Computed values

B4 La1 Rh4 in No. 86 was studied in r2SCAN, where its mean interband ε″ (800–2500 nm) equals 29.

Au3 Pd4 Zn2 in No. 12 was studied in r2SCAN, where its mean interband ε″ (800–2500 nm) equals 26.

Within r2SCAN, Ti3Ni2Pd in P4/mmm is found to have a mean interband ε″ (800–2500 nm) of 48.

Ba2Sn2Sb2P in C2/m was studied in r2SCAN+rVV10, where its mean interband ε″ (800–2500 nm) equals 12.

Au1 Nb14 Ta1 in No. 123 was studied in r2SCAN, where its mean interband ε″ (800–2500 nm) equals 48.

Within r2SCAN, Pd4 Pt4 W1 in No. 139 is found to have a mean interband ε″ (800–2500 nm) of 60.

Within r2SCAN, Ni2 Ru1 Ta2 in No. 127 is found to have a mean interband ε″ (800–2500 nm) of 38.

Within r2SCAN, TaNiCu2 in Pmmn is found to have a mean interband ε″ (800–2500 nm) of 27.

Mo1 P2 Pd1 in No. 194 was studied in r2SCAN, where its mean interband ε″ (800–2500 nm) equals 24.

Within r2SCAN, C1 Sb2 Sc1 Y3 in No. 71 is found to have a mean interband ε″ (800–2500 nm) of 16.

Ca2 Pt2 Sb1 in No. 15 was studied in r2SCAN, where its mean interband ε″ (800–2500 nm) equals 18.

Ir1 Ni2 Y6 in No. 71 was studied in r2SCAN, where its mean interband ε″ (800–2500 nm) equals 34.